A nearest-neighbor $\mathrm{S_{O}}$–$\mathrm{Mg_{Ga}}$ pair in monoclinic Ga$_{2}$O$_{3}$ (+3 charge state, on 6-fold gallium and 3-fold oxygen sites, in C1 symmetry) was studied in HSE06 at r2SCAN's lattice, where its average distance between the defect S atom and 2 neighboring O atoms equals 1.587 Å. Within RPBE at r2SCAN's lattice, S on O's site next to a vacancy of Si in alpha-quartz SiO2 [P3221] (charge 0, C1 symmetry) (remark: the defect's name may not fit its relaxed structure) is found to have an average distance between the defect S atom and 2 neighboring O atoms of 1.629 Å.